First-principles data

Compound & Case & Functional & Remark & Initial-state Ga 1s binding-energy shift (relative to its element's mean in the defect-free film) [eV] & Initial-state Ga 1s binding-energy shift (relative to the same atom without the defect) [eV] \\
\hline
amorphous In-Ga oxide (In:Ga = 1:2) & Ga atom (neighbours O at 1.84, 1.88, 1.95 and 1.97 Å; H at 1.80 Å; nearest metal Ga at 2.76 Å; 1.8 Å from the defect) at interstitial H (charge -1; as H on metal; nearest metals Ga at 1.8 Å, In at 2.0 Å, In at 2.1 Å, Ga at 3.0 Å and Ga at 3.6 Å) & DFT-r2SCAN & not checked against measurements; a learned potential made the glass; usually not the lowest form at this charge; without the cell's charged background, about 0.2 eV higher per unit of positive charge; with the core hole its sign may differ & 0.20 & 0.02 \\
amorphous InGaZnO₄ (a-InGaZnO₄) & Ga atom (bonded to 4 O; 3.89 Å from the defect) at an O vacancy with one H 4.1 Å away (charge -1; as H on metal; the missing O was bonded to 2 Ga and 1 Zn; the metals nearest to the vacant site are In at 2.0 Å, In at 2.1 Å, In at 2.4 Å, Ga at 2.8 Å and Ga at 3.5 Å) & DFT-r2SCAN & not checked against measurements; a learned potential made the glass; it may ionize in a larger cell; metals trap two of the electrons, and in HSE06 such forms are almost never as stable as charge +1; without the cell's charged background, about 0.2 eV higher per unit of positive charge; with the core hole its sign may differ & 0.19 & -0.29 \\
amorphous Ga-Zn oxide (Ga:Zn = 2:1) & Ga atom (bonded to 4 O; 3.73 Å from the defect) at an O vacancy with one H 3.6 Å away (charge -1; as H on metal; the missing O was bonded to 2 Ga and 1 Zn; the metals nearest to the vacant site are Ga at 1.5 Å, Ga at 1.6 Å, Zn at 2.1 Å, Ga at 3.2 Å and Ga at 3.2 Å) & DFT-r2SCAN & not checked against measurements; a learned potential made the glass; metals trap two of the electrons; includes a lasting rearrangement of the glass; without the cell's charged background, about 0.2 eV higher per unit of positive charge; with the core hole its sign may differ & 0.05 & -0.21 \\
amorphous In-Ga oxide (In:Ga = 1:5) & Ga atom (bonded to 4 O; 3.62 Å from the defect) at interstitial H (charge -1; as a hydroxyl; nearest metals Ga at 2.3 Å, Ga at 2.8 Å, Ga at 2.8 Å, Ga at 2.8 Å and Ga at 3.2 Å) & DFT-r2SCAN & not checked against measurements; a learned potential made the glass; the structure isn't a minimum in HSE06; metals trap two of the electrons, and in HSE06 such forms are almost never as stable as charge +1; without the cell's charged background, about 0.2 eV higher per unit of positive charge; with the core hole its sign may differ & -0.28 & -0.03 \\
amorphous Ga₂O₃ (a-Ga₂O₃) & Ga atom (bonded to 5 O; 2.58 Å from the defect) at interstitial H (charge -1; as H on metal; nearest metals Ga at 1.5 Å, Ga at 2.6 Å, Ga at 2.6 Å, Ga at 2.7 Å and Ga at 3.4 Å) & DFT-r2SCAN & not checked against measurements; a learned potential made the glass; usually not the lowest form at this charge; without the cell's charged background, about 0.2 eV higher per unit of positive charge; with the core hole its sign may differ & -0.13 & 0.07 \\
a-InGaZnO (In:Ga:Zn = 1:4:1) & Ga atom (bonded to 5 O; to 4 O without the defect; 3.12 Å from the defect) at an O vacancy holding one H (charge +1; as H on metal; the missing O was bonded to 2 Ga and 1 Zn; nearest metals Zn at 1.6 Å, Ga at 1.7 Å, Ga at 3.1 Å, Ga at 3.1 Å and Ga at 3.3 Å) & DFT-r2SCAN & not checked against measurements; a learned potential made the glass; without the cell's charged background, about 0.2 eV higher per unit of positive charge; with the core hole its sign may differ & 0.04 & 0.04 \\